DFT results

r²SCAN+rVV10 gives the short-circuited TiN(111)/Pca2_1-ZrO2(001)/TiN(111) heterostructure with each electrode terminated by its Ti plane (8 cation planes thick, rock-salt TiN strained to fit the film, abrupt single-domain model, polarization counted from cubic fluorite, polarized from bottom to top, with one O moved from the film's outermost layer into the electrode at the top interface, one per 80 Å², neutral cell, planes counted from the interface that the polarization points away from) (remark: not checked against measurements; an electrode reconstructed; the defect may be spread over several sites) a Bader charge averaged over the cations in cation plane 7 of 2.48 e and a Bader charge averaged over the cations in cation plane 8 of 1.95 e.